First-principles data

LaTe2 (space group Pma2) / r²SCAN+SOC (remark: The undoped crystal's own electrons and holes change the coefficient by 10 μV/K or more up to 10²⁰ per cm³ at 300 K, up to 10²⁰ at 600 K and up to 10²⁰ at 900 K, and the second set's often at heavier doping and lower temperature too. Those values hang on the overlap, and on giving electrons and holes the same relaxation time. r2SCAN can close a real gap. HSE06 gives these bands no gap) / Seebeck coefficient along b at zero doping and T = 600 K 37 uV/K / Seebeck coefficient along b at zero doping and T = 900 K 33 uV/K
Bi2Sn2Te5 (space group P-3m1), holes / HSE06+SOC / (PF/τ)_max (900 K) 66 ×10¹⁰ W/(m K² s)
BaTiF6 (space group R-3m, #166), Al_Ti, growth conditions most conducive to defect formation / r²SCAN with HSE06 band edges (remark: further charges may be stable) / E_form at the VBM (q = 0) 0.66 eV / E_form at the VBM (q = -1) 3.45 eV
Sn4As3 (space group R-3m, #166) / MS2 / E_form -0.07 eV/atom